- pristine Mo(110), band of the rock of CH3 bonded to Ga (the higher in wavenumber of 2 such; one mode per cell) at the reacting site after the step GaMe3 → GaMe2* + Me*, slab model with a cell area of 1.1 nm²: GGA-PBEsol (remark: such values missed their lab check in r2SCAN+rVV10; the product may have lower forms) harmonic vibrational frequency 730 cm^-1